Calculated properties

Crystal  Space group  Case  Method  Remark  Substitution energy E_sub [eV]
W2MoSi6  Fmmm, No. 69  Cr substituting for W, 1 in 6  PBE  -  0.16
SnGe2O6  C2, No. 5  Ta substituting for Sn, 1 in 4  r²SCAN  -  -3.31
Ti2AlN MAX phase  -  Pb substituting for Al, 1 in 8  PBE  -  1.11
HfZr3O8  Pmm2  Nb substituting for Zr (site 2 of 2), 1 in 12  PBE  -  3.29
Pt6GaSn  P4/mmm, No. 123  In substituting for Sn, 1 in 4  optB88-vdW  doubtful: it includes the strain energy of another functional's geometry  0.00
ZrTi3O8  Pm, No. 6  Ta substituting for Ti (site 3 of 3), 1 in 6  SevenNet-l3i5 (machine-learned potential)  doubtful  0.62
LuNi2B2C  I4/mmm, No. 139  S substituting for B, 1 in 10  PBE  doubtful: it includes the strain energy of another functional's geometry  1.32
β-Ge3N4  P6_3/m, No. 176  O substituting for N (site 1 of 2), 1 in 16  PBEsol  doubtful  -0.44